First-principles data

Al2GaAg (space group R-3m), (10-14) slab | r2SCAN+rVV10 | work function 4.22 eV
Na7SBr2 (space group P4/mmm), (103) slab | r2SCAN+rVV10 | surface energy 0.14 J/m2
ThBiY2O4 (space group P4/mmm) | r2SCAN, for the best-conducting or the mean polarisation | energy of the lowest plasmon for the best-conducting or the mean polarisation 2.03 eV
WTaNaO6 (space group P3) | r2SCANh | net moment 0.00 μB/atom
Re4Mo3W (space group Pmm2) | DFT-r2SCAN | calculated band gap 0.00 eV
ZnHg2Te2Se (space group Imm2) | DFT-r2SCAN | density 7.19 g/cm³ | energy above competing phases 71 meV/atom | cohesive energy 1.92 eV/atom
Rh3CrO6 (space group Pc) | DFT-r2SCAN (remark: without scattering by spins) | lattice thermal conductivity along a at 300 K by the Boltzmann equation in r2SCAN 46.16 W/(m K) | lattice thermal conductivity along b at 300 K by the Boltzmann equation in r2SCAN 53.09 W/(m K) | lattice thermal conductivity along c at 300 K by the Boltzmann equation in r2SCAN 56.05 W/(m K) | mean lattice thermal conductivity with one isotope of each element at 300 K by the Boltzmann equation in r2SCAN 51.81 W/(m K) | lattice thermal conductivity in its best direction at 300 K by the Boltzmann equation in r2SCAN 56.10 W/(m K)
TlKTe (space group Pnma), (111) slab | r2SCAN+rVV10 | surface energy 0.30 J/m2